DFT results

With r²SCAN on HSE06 geometries, we obtain for phosphorus on the oxygen site (P(O)) in MgO (charge +2, spin 1/2, about C2 symmetry, nucleus: O with 6 Mg at 2.09 to 2.20 Å, 2.81 Å from the atom with the most spin, mean of 2 alike) (remark: this charge is never the stable one) a quadrupole coupling eQVzz/h of ¹⁷O of 1.06 MHz and a net spin on the atom (in its Voronoi cell) of 0.054 electrons.

Calculations on the CoSi (100) surface in P2_13 (outer planes as cut: Co/Si/CoSi/Co at depths of 0.0/0.1/0.9/2.2 Å) with RPBE//rev-vdW-DF2 (remark: not checked against measurements) yield a work function of 4.45 eV. In the lab, CoSi (P213) shows a work function of 4.87 eV (polycrystal).

With DFT (r2SCAN), we obtain for carbon on the nitrogen site (C(N)) in sinoite (Si2N2O) (charge -1) a Bader charge of Si (mean over 3 atoms 1.7 Å from the defect's centre) of 3.05 e, a Bader charge of O (mean over 2 atoms 2.8 Å from the defect's centre) of -1.65 e, a Bader charge of N (one atom 2.8 Å from the defect's centre) of -2.31 e, a Bader charge of O (one atom 2.9 Å from the defect's centre) of -1.64 e, a Bader charge of N (mean over 5 atoms 2.9 Å from the defect's centre) of -2.31 e and a Bader charge of Si (one atom 3.1 Å from the defect's centre) of 3.12 e.

With HSE06 on r²SCAN geometries, we obtain for a Zn atom (bonded to 4 O; 3.18 Å from the defect) at an O vacancy holding two H (charge +2; as one H on metal and a hydroxyl; the missing O was bonded to 1 In and 3 Zn; nearest metals Zn at 2.0 Å, Zn at 2.3 Å, Zn at 2.4 Å, In at 2.4 Å and Zn at 3.2 Å) in amorphous In-Zn mixed oxide with a molar In-to-Zn ratio of 1:3 (remark: such values missed their lab check; a learned potential made the glass) a quadrupole coupling C_Q of ⁶⁷Zn of 22.2 MHz.

Calculations on ScCp3 adsorbed on Sc/Si-terminated ScSi(010) (axes c < a < b) with rev-vdW-DF2 yield a zero-point energy change on adsorption of -0.06 eV, a net Bader charge on the adsorbate of -0.71 e, a work function change on adsorption (one adsorbate per 1.6 nm²) of -0.01 eV and a highest harmonic wavenumber of the adsorbate of 3152 cm-1.

With RPBE on r²SCAN+rVV10 geometries, we obtain for a shorted capacitor of polar (Pca21) Hf0.5Zr0.5O2 (001) between Nb(110) electrodes (8 cation planes thick, ordered alloy, bcc Nb strained to fit the film, abrupt single-domain model, polarization counted from cubic fluorite) (remark: the same calculation in r2SCAN+rVV10 missed its lab check; includes any change in the interface's bonding) a change in the electron barrier on polarization switching (pointing away from the electrode minus toward it) of 0.19 eV.

Calculations on MoOCl4(ads) → MoCl4(ads) + O(ads) on Mo(110) at a H precoverage of 10.7 nm⁻² (1.12 nm² cell) with rev-vdW-DF2 (remark: this method missed its lab check on clean surfaces' barriers; an adsorbed state may be short-lived; it may split as it lands; the layer rearranges into a higher form than its reference, and a lower one may exist; no saddle, as the path falls straight to the products) yield an energy of the proposed path's top above the adsorbed reactant of 0.20 eV.

Calculations on the band of the O-H stretch of OH bonded to Si (2 modes per cell) at the reacting site before the step O-H* + GaMe3 → O-GaMe2* + CH4 on α-cristobalite SiO2(101) with 4.9 single silanols per nm² (1.6 nm² cell) with r²SCAN+rVV10 (remark: such values missed their lab check in r2SCAN+rVV10) yield a harmonic wavenumber (intensity-weighted mean) of 3773 cm-1, an anharmonic wavenumber (Morse estimate) of 3582 cm-1 and a harmonic wavenumber with D in place of H of 2747 cm-1.

With DFT (r2SCAN), we obtain for Cu_Ta substitutional defect in amorphous Ta50N32O18 (mean over sites) (remark: not checked against measurements; a learned potential made the glass; only 2 sites gave a value; sites were chosen for an easy hop of the host's atom) a barrier to hop into a neighbouring Ta vacancy of 0.89 eV and an activation energy of the vacancy hop relative to Ta's own (barrier difference less binding) of -0.96 eV.

Calculations on Ti substituting for Al at the Σ5 (210)[001] symmetric tilt grain boundary in L12 Al3Sc (2.68 solute atoms per nm²) with DFT (PBEsol) (remark: the functionals differ on the solute's moment) yield a magnetic moment of the Ti solute of 0.43 μB.

Calculations on the gas-phase dissociative ionization e⁻ + Zn(tBu)2 → Zn(tBu) + tBu⁺ + 2 e⁻ with PBE0-D3(BJ)//ωB97X-D3(BJ) (remark: not checked against measurements) yield a thermochemical threshold energy at 0 K of 8.92 eV.

With r²SCAN+rVV10, we obtain for the etch step *Hf + *OH + HF(g) → *Hf-F + H2O(g) (HF turning OH into H2O) on aminated monoclinic HfO2(001) with bridging NH2 and OH densities of 3.8 and 3.8 nm⁻² (1.06 nm² cell) (remark: the surface is metastable, as it has a lower form) a zero-point correction to the activation barrier (from the adsorbed state) of -0.07 eV, a zero-point correction to the transition-state energy (relative to the separated reactants) of 0.02 eV and a zero-point correction to the adsorption energy before reaction of 0.08 eV.

With HSE06 ΔSCF, we obtain for an O atom (bonded to 2 Si at 1.59 to 1.67 Å with an angle of 139°; 3.5 Å from the defect's centre; 0.8 Å into the amorphous SiO2 from the Si/SiO2 interface at the channel's lower face) at a Si dangling bond (backed by three Si) (charge -1; 0.4 Å into the Si from the Si/SiO2 interface at the channel's lower face) in a stack of Si(001)/SiO2/HfO2 stack (remark: atoms' shifts narrowly missed their lab check; one small model of the interface) a core-level O 1s binding-energy shift (relative to the mean line inside the amorphous SiO2 on the channel's upper face without the defect) of -1.24 eV.

With RPBE//rev-vdW-DF2, we obtain for CH3C(C)CC(CH3)CHO* dissociation to CH3C(C)CC(CH3)CO* + H* at the (10-11) surface of ruthenium an activation barrier from the adsorbed reactant of 0.16 eV.

With r²SCAN+rVV10, we obtain for wurtzite AlN with Zr on 6.25% of the cation sites and compensating vacancies on 2.08% of the cation sites ((0001) film at -2% biaxial strain, one quasi-random Al44Zr3N48 cell, single domain) (remark: this method missed its lab check) a piezoelectric constant d33,f of a clamped film (along its normal) of 5.71 pm/V.

Calculations on interstitial Mo in amorphous Ta36Si14N50 (relaxed from the largest voids, mean over sites) with DFT (r2SCAN) (remark: this method missed its lab check; a learned potential made the glass; the electronic state varies in some hops; the glass settled further at some sites; single hops understate the barrier to diffusion) yield a barrier of the easiest single hop of 1.54 eV and a solution energy at the easiest hop's saddle (against bulk Mo) of 2.25 eV.